Formula & Space group & Functional & E_form [eV per atom] \\
\hline
WVNbTa & Pmmm, No. 47 & r2SCAN meta-GGA & 0.0 \\
HfMgBi2O6 & R3, No. 146 & r2SCAN meta-GGA & -2.3 \\
Pd6MnAs & P4/mmm, No. 123 & r2SCAN meta-GGA & -0.3 \\
C13H12HgN8 & P-1, No. 2 & r2SCAN+rVV10 & 0.1 \\
Sr3RhGa3 & C2/m & r2SCAN meta-GGA & -0.5 \\
Pd2Au3Bi4 & C2/m & r2SCAN meta-GGA & -0.1 \\
Gd2MoO6 & I-42m & r2SCAN meta-GGA & -3.1 \\
RbNpS2O8 & P21/c, No. 14 & r2SCAN+U & -2.3 \\
CoLi2Cs2O4 & P-1, No. 2 & r2SCAN+U & -1.6 \\
V2FeSe4 & C2/m, No. 12 & r2SCAN meta-GGA & -0.8 \\
CrSr2O4 & P21/c, No. 14 & r2SCAN+U & -2.8 \\
SnMn2LiO6 & P1, No. 1 & r2SCAN+U & -1.9 \\